Computed values

Within vdW-DF-C09, Rh substituting for Ni in PtNiCu2 (space group I4/mmm) (1 in 8) is found to have a density of states within about 0.4 eV of the Fermi level of 1.381 states/eV per atom, a spin polarisation near the Fermi level of -10.63 %, a net spin moment of the cell of 1.882 μB and a largest spin moment on one atom of 0.210 μB.

Within mBEEF, tetragonal TiTe (titanium(II) telluride) (space group P4/nmm) is found to have a density of states within about 0.4 eV of the Fermi level of 0.693 states/eV per atom.